Simulation summary

Within DFT-r2SCAN, B6PBi3Sb2 [No. 156] is found to have a ρ of 7.319 g cm⁻³, an average nearest-neighbor distance of 2.229 angstrom, a lattice constant a of 3.725 angstrom, a lattice parameter c of 18.25 angstrom and an average distance from the Bi site to its 4 nearest neighbors of 2.327 angstrom.
Ti3Ga2 [P4/mbm] was studied in DFT-r2SCAN, where its ρ equals 5.776 g cm⁻³, its average nearest-neighbor distance equals 2.582 angstrom, its lattice constant a equals 6.991 angstrom, its lattice parameter c equals 3.330 angstrom and its average first-shell bond length around the Ti site equals 2.854 angstrom.
Lu3InC [Pm-3m] (+1.6% biaxial strain in the (110) plane) was studied in DFT-r2SCAN, where its ρ equals 9.745 g cm⁻³, its average nearest-neighbor distance equals 2.591 angstrom, its minimum distance from Lu to its nearest neighbors equals 2.395 angstrom, its d_max from Lu to its first coordination shell equals 2.421 angstrom and its out-of-plane strain normal to (110) equals -0.636 %.
Ti4PbC2Se [No. 187] was studied in DFT-r2SCAN, where its ρ equals 7.155 g cm⁻³, its average nearest-neighbor distance equals 2.326 angstrom, its lattice constant a equals 3.243 angstrom, its lattice parameter c equals 12.78 angstrom and its average distance from the Pb site to its 12 nearest neighbors equals 3.143 angstrom.
Ga3Sc5N7P [P3m1] was studied in DFT-r2SCAN, where its ρ equals 4.079 g cm⁻³, its average nearest-neighbor distance equals 2.063 angstrom, its lattice constant a equals 3.442 angstrom, its lattice parameter c equals 22.34 angstrom and its average first-shell bond length around the Sc site equals 2.095 angstrom.
Within DFT-r2SCAN, SrCaSnP2 [No. 36] is found to have a ρ of 3.792 g cm⁻³, an average nearest-neighbor distance of 2.786 angstrom, a lattice constant a of 3.948 angstrom, a cell length b of 16.79 angstrom, a lattice parameter c of 8.145 angstrom and an average distance from the Sn site to its 4 nearest neighbors of 2.857 angstrom.
Within DFT-r2SCAN, Cr4AgHgSe8 [No. 216] is found to have a ρ of 6.132 g cm⁻³, an average nearest-neighbor distance of 2.547 angstrom, a lattice constant a of 10.75 angstrom and an average distance from the Hg site to its 4 nearest neighbors of 2.615 angstrom.
As measured, TaO2 (phase not stated) has a density of 10 g/cm³ (tetragonal). Within rVV10, TaO2 [No. 166] is found to have a ρ of 9.302 g cm⁻³, an average nearest-neighbor distance of 2.096 angstrom, a lattice constant a of 3.088 angstrom, a lattice parameter c of 27.62 angstrom and an average distance from the O site to its 3 nearest neighbors of 2.096 angstrom.
Experimentally, unstrained Co (α, hexagonal, P63/mmc) has a density of 8.9 g/cm³. Co [No. 213] (-4.5% equibiaxial strain in (110)) was studied in DFT-PBEsol, where its ρ equals 9.662 g cm⁻³, its average nearest-neighbor distance equals 2.269 angstrom, its minimum distance from Co to its nearest neighbors equals 2.186 angstrom, its d_max from Co to its first coordination shell equals 2.670 angstrom and its out-of-plane strain normal to (110) equals 4.762 %.
HfIr6Sn [No. 38] was studied in DFT-r2SCAN, where its ρ equals 19.51 g cm⁻³, its average nearest-neighbor distance equals 2.775 angstrom, its lattice constant a equals 7.886 angstrom, its cell length b equals 5.597 angstrom and its lattice parameter c equals 16.78 angstrom.
Within DFT-r2SCAN, PdIrNi2Ge2 [No. 187] is found to have a ρ of 11.64 g cm⁻³, an average nearest-neighbor distance of 2.480 angstrom, a lattice constant a of 4.188 angstrom, a lattice parameter c of 5.273 angstrom and an average distance from the Ir site to its 11 nearest neighbors of 2.645 angstrom.
Measurements on Kr (solid, Fm-3m) find a density of 2.82 g/cm³ (110 K). Kr [No. 229] was studied in HSE06+D3, where its ρ equals 2.472 g cm⁻³, its average nearest-neighbor distance equals 4.182 angstrom, its lattice constant a equals 4.829 angstrom and its average distance from the Kr site to its 8 nearest neighbors equals 4.182 angstrom.